Computed values

r²SCAN+rVV10 predicts that RbSbTe2 (space group #166) has a hole mass in the heaviest direction of 11.74 mₑ, a density-of-states mass of the holes of 8.05 mₑ, a holes' distance to the next band at their edge of 0.84 eV and a holes' least distance to the next band, among the states near their edge of 0.47 eV.